* Co7 Ni1 (No. 25): DFT-r2SCAN longest distance from Ni to its first shell of neighbours 2.474 Å
* Ge1 Ni2 Pt2 Si3 (No. 6), +0.75% uniaxial strain along [100]: DFT-PBE longest distance from Ni to its first shell of neighbours 2.911 Å, mean transverse strain -0.249 %
* Au2Ni3Sn2 (C2/m), +0.75% uniaxial strain along [001]: DFT-PBE longest distance from Ni to its first shell of neighbours 2.714 Å, mean transverse strain -0.339 %
* Ni1 Pd1 Si2 (No. 31): DFT-PBE longest distance from Ni to its first shell of neighbours 2.836 Å
* Cu3 Ni2 (No. 12), +1.5% biaxial strain in the (100) plane: DFT-PBEsol longest distance from Ni to its first shell of neighbours 2.556 Å, strain normal to the (100) plane -1.322 %
* Cu5 Ni1 (No. 12), -0.75% biaxial strain in the (001) plane: DFT-PBEsol longest distance from Ni to its first shell of neighbours 2.519 Å, strain normal to the (001) plane 0.539 %
* MnP-type NiSi, at 4.5 GPa: DFT-PBEsol longest distance from Ni to its first shell of neighbours 2.633 Å, change in volume -2.338 %
* F4 Mn1 Ni1 (No. 65), -2% biaxial strain in the (001) plane: DFT-PBEsol longest distance from Ni to its first shell of neighbours 2.037 Å, strain normal to the (001) plane 2.013 %
* MnP-type NiGe, +2% uniaxial strain along [010]: DFT-PBE longest distance from Ni to its first shell of neighbours 2.840 Å, mean transverse strain -0.731 %
* Co1 Fe2 Ni4 Pd1 (No. 47), -1.5% uniaxial strain along [010]: DFT-PBEsol longest distance from Ni to its first shell of neighbours 2.549 Å, mean transverse strain 0.535 %
* Ti2CoNi3Si6 (Amm2): DFT-PBEsol longest distance from Ni to its first shell of neighbours 2.461 Å
* Co3Ni3Sn4S4 (Cm), -1.6% biaxial strain in the (001) plane: DFT-PBEsol longest distance from Ni to its first shell of neighbours 2.166 Å, strain normal to the (001) plane 1.582 %
* Ni1 O4 W1 (No. 13), -1.5% biaxial strain in the (001) plane: DFT-r2SCAN longest distance from Ni to its first shell of neighbours 2.031 Å, strain normal to the (001) plane 1.155 %
* As1 Ni2 P1 (No. 12), +2.4% biaxial strain in the (100) plane: DFT-PBEsol longest distance from Ni to its first shell of neighbours 2.725 Å, strain normal to the (100) plane -1.935 %
* Ni3Sn2Bi2 (Cm), -1% uniaxial strain along [100]: DFT-PBE longest distance from Ni to its first shell of neighbours 3.141 Å, mean transverse strain 0.273 %
* Ni2Si (Pnma): DFT-PBEsol longest distance from Ni to its first shell of neighbours 2.678 Å